Compound & Symmetry & Case & Theory & Result \\
\hline
FePt2Pd & Pmmm & - & DFT-r2SCAN & volume per atom 15 Å³ per atom \\
FePt2Zn & Pmmm & spins 120° spiral & DFT-r2SCAN & net spin moment 0.0 Bohr magnetons per atom \\